Formula  Symmetry  Case  Theory  Remark  Specific surface energy [J/m²]
ScGe$_{3}$ (scandium germanide)  No. 63  (021) surface  DFT (r2SCAN)  -  0.96
C40 tantalum disilicide  -  (22-43) surface  DFT (r2SCAN)  -  2.23
Ta5VRe4  P4/mmm  (001) surface  DFT (r2SCAN)  -  3.56
strontium gallate (SrGa$_{2}$O$_{4}$)  No. 4  (010) surface  DFT (r2SCAN)  -  1.29
MgHgCd$_{2}$S$_{4}$ (magnesium mercury cadmium sulfide)  No. 121  (110) surface  r2SCAN+rVV10  -  0.58
W$_{2}$LiO$_{4}$Br$_{5}$  No. 2  (100) surface  r2SCAN+rVV10  -  0.10
Nb$_{6}$AlSb (niobium aluminum antimonide)  No. 200  (100) surface  DFT-PBEsol  -  2.18
Gd$_{2}$Fe$_{3}$Ni$_{7}$ intermetallic  No. 65  (201) surface  DFT (r2SCAN)  -  2.02
TlGeTe$_{2}$  No. 14  (120) surface  r2SCAN+rVV10  -  0.26
AlCuGeSiAs$_{4}$  No. 82  (116) surface  DFT (r2SCAN)  may be polar  0.92
Sc$_{3}$O$_{4}$ (scandium oxide)  No. 65  (110) surface  DFT (r2SCAN)  -  1.17
TlNbSe$_{3}$ (thallium niobium selenide)  No. 14  (10-1) surface  r2SCAN+rVV10  -  0.40
calcium selenide (CaSe)  No. 194  (10-12) surface  DFT (r2SCAN)  -  0.70
VB$_{4}$ (vanadium boride)  No. 71  (101) surface  DFT (r2SCAN)  -  2.21
NdCr(BO3)2  R-3  (10-14) surface  DFT (r2SCAN)  -  0.93
Hg$_{2}$PoSe  No. 65  (110) surface  r2SCAN+rVV10  -  0.14
SrMgBiH (strontium magnesium bismuth hydride)  No. 129  (102) surface  DFT (r2SCAN)  -  0.44
Ca4(O2)F6  C2/m  (11-3) surface  r2SCAN+rVV10  -  0.73
CsKSb (cesium potassium antimonide)  No. 166  (10-14) surface  r2SCAN+rVV10  -  0.34
Fe$_{2}$SrOS$_{2}$  No. 59  (101) surface  DFT (r2SCAN)  -  0.52
barium sulfite (BaSO$_{3}$)  No. 160  (01-12) surface  DFT (r2SCAN)  may be polar  0.39
MoWTe$_{2}$S$_{2}$  No. 31  (013) surface  r2SCAN+rVV10  -  0.71
CdCuBS$_{3}$  No. 9  (010) surface  r2SCAN+rVV10  -  0.48
ScZr3Ru4  Im-3m  (100) surface  DFT (r2SCAN)  -  2.49